DFT-PBEsol run on Cu-Al compound Cu2Al3 (space group P-3m1), Ni_Cu, 1 out of 12 finished: density of electronic states g(E) within roughly 0.4 eV on either side of the Fermi level = 0.262 states/eV per atom
WC run on SnGe9 (space group Cm), In substituting for Ge (site 4 of 5), 1 in 27 finished: density of electronic states g(E) within roughly 0.4 eV on either side of the Fermi level = 0.139 states/eV per atom
DFT-r2SCAN run on ZrSnTe2S2, two-dimensional crystal finished: density of electronic states g(E) within roughly 0.4 eV on either side of the Fermi level = 0.182 states/eV per atom
DFT-r2SCAN run on In2BPAs2 (space group Imm2), V_B^×, 30 atoms/cell finished: density of electronic states g(E) within roughly 0.4 eV on either side of the Fermi level = 0.306 states/eV per atom
optB86b-vdW run on Hf2TiTaN (space group P4/mmm) finished: density of electronic states g(E) within roughly 0.4 eV on either side of the Fermi level = 0.749 states/eV per atom
r²SCAN+rVV10 run on AlFe9Si6 (aluminum iron silicide) (space group C2/m), far configuration finished: density of electronic states g(E) within roughly 0.4 eV on either side of the Fermi level = 0.559 states/eV per atom, near-E_F spin polarization = -48.01 %, maximum local spin moment = 2.257 Bohr magnetons
DFT-PBEsol run on CaTa2NbO8 (calcium tantalum niobium oxide) (space group Cm) finished: density of electronic states g(E) within roughly 0.4 eV on either side of the Fermi level = 0.279 states/eV per atom, E_mix (ref. CaNb3O8 and CaTa3O8, both Cm) = -6.743 meV per atom
r²SCAN+D3(BJ) run on HfZr6C2N5 (space group Imm2), O_C (next to 2 Hf and 4 Zr), 1 out of 4 finished: density of electronic states g(E) within roughly 0.4 eV on either side of the Fermi level = 0.276 states/eV per atom